First-principles data

rev-vdW-DF2 gives the reaction Ti(N(CH3)2)2Cl* + AlH3Cl* → TiH(N(CH3)2)2Cl* + AlH2Cl* on Al-terminated Al3Ti(110) (remark: this method puts whole depositions too far uphill) a reaction energy for separately adsorbed reactants and products of -0.37 eV.